Within DFT-PBE, the (0 1 0) facet of ordered Si0.5Ge0.5 (#38) (hydrogen-terminated film, 9.9 Å thick) is found to have a calculated smallest direct gap of 1.011 eV.
Within SevenNet-0+D3(BJ) (machine-learned potential), neutral hydrogen in an interstitial position in ordered Na0.5Li0.5NbO3 (#146) (relative to the pure elements, supercell of 40 atoms) is found to have an E_f of -0.3 eV.
Within SevenNet-0 (machine-learned potential), Rb4Cl3F (#221) is found to have a volume per atom of 35 A^3/atom.
A (100)-oriented slab of BaHCl (thickness: approx. 9 Å) was studied in DFT-PBE, where its valence band maximum below the vacuum level equals 4.8 eV.
A (001) film of ThN (about 13 Å thick) was studied in DFT-PBEsol, where its calculated band gap equals 0.0 eV.
Within DFT-PBEsol, the (11-20) facet of ordered AlP0.5As0.25Sb0.25 (#160) (8.0-Å-thick slab) is found to have an electron affinity χ of 4.4 eV.
Within PBE0@PBE, ordered BiSbSe1.5Te1.5 (#8) is found to have a calculated smallest direct gap of 0.744 eV.
perovskite RbMnF3 (Pm-3m) was studied in DFT (r2SCAN) (remark: not the ground state), where its magnetic moment equals 1.0 μB/atom.
Yttrium replacing strontium in CuSr2O3 (#71) (Y doping level: 25%) was studied in DFT-PBE, where its unit-cell edge length a equals 3.482 angstrom, its b equals 3.908 angstrom, its lattice parameter c equals 13.02 angstrom, its average distance from the dopant site to its 7 nearest neighbors equals 2.504 angstrom and its per-atom volume change ΔV/V0 equals -1.305 %.
ZrCl4 (#2) was studied in r2SCAN+D3(BJ), where its unit-cell edge length a equals 6.220 angstrom, its b equals 6.314 angstrom and its lattice parameter c equals 7.349 angstrom.
Within PET-OMAD-S (machine-learned potential), a neutral vacancy on the molybdenum sublattice (site 2 of 2) in MoTaN2 (#156) (relative to the pure elements, supercell of 32 atoms) is found to have an E_f of 0.8 eV.
Within HSE06@PBE, ordered Hf0.75Zr0.25SSe (#156) is found to have a calculated band gap of 1.3 eV.